Rh$_{10}$GeAs$_4$ [C2/m, no. 12], Ag$_\text{Rh}$ center (site 4 of 5), 1 out of 30 by MS-B86bl → density of states within about 0.4 eV of the Fermi level 0.386 states/eV per atom
MnFeAl [P4/nmm, no. 129] by DFT-PBEsol → net moment 0.6 μB per atom
Ti$_8$ZnSb$_2$ [C2/m, no. 12], (001)-oriented surface, 12.7 Å slab by DFT-r2SCAN → surface energy 1.5 J/m²
Y3Fe2B2N3 [I4/mmm] by DFT-PBEsol (remark: without LO-TO splitting) → top optical phonon 969 cm⁻¹
Ba$_3$Ag$_7$In$_2$ [R-3m, no. 166] by PET-OMat-S (machine-learned potential) (remark: without LO-TO splitting) → top optical phonon 143 cm⁻¹
Ge$_{13}$Si [R3, no. 146] by DFT-r2SCAN → energy of formation 0.0 eV per atom
Ni$_5$In [Cmmm, no. 65] by DFT-r2SCAN (remark: doubtful) → bulk modulus 182 GPa
Mg$_5$Zn$_3$O$_8$ [I4/mmm, no. 139], Al$_\text{Mg}$ center (site 2 of 2), 1 out of 10 by r2SCAN+D3(BJ)-ATM → substitution energy 1.9 eV
Pd$_4$Au$_5$ [I4/mmm, no. 139], (100)-oriented surface, 8.5 Å slab by DFT (LDA) (remark: doubtful: it includes the strain energy of another functional's geometry) → surface energy 2.0 J/m²
SbAsTe3 [Pnma] by sX-LDA → calculated smallest direct gap 0.681 eV
U2N2Te [I4/mmm], (101) surface, 7.3 Å film by DFT-PBEsol → work function 2.2 eV
AgCu$_2$AuSn$_2$ [Cmcm, no. 63] by PET-OMat-S (machine-learned potential) → shear modulus (Hill average) 26.10 GPa, Young's modulus (Hill average) 70.78 GPa, Poisson's ratio (Hill average) 0.356, longitudinal speed of sound in a polycrystal 3.435 km/s, transverse speed of sound in a polycrystal 1.625 km/s, elastic Debye temperature 204.9 K
GeSc$_2$Te$_4$ [I-4m2, no. 119], (100)-oriented surface, 14.6 Å slab by MS1 → ionization potential 4.8 eV
InGa$_4$PAs$_4$ [R3m, no. 160], (11-20)-oriented surface, 4.0 Å slab by PET-OMat-S+D3(BJ) (machine-learned potential) → surface energy 0.6 J/m²
LaGaBi$_2$ [P6/mmm, no. 191], Te$_\text{Bi}$ center (next to 4 Bi and 4 La), 1 out of 24 by r2SCAN-L (remark: doubtful: it includes the strain energy of another functional's geometry) → substitution energy -0.8 eV
WTiO$_4$ [P2$_1$2$_1$2, no. 18] by SOGGA (remark: doubtful: the average over energy may be far from the value at the Fermi level itself, and can even change the other way) → density of states within about 0.4 eV of the Fermi level 0.577 states/eV per atom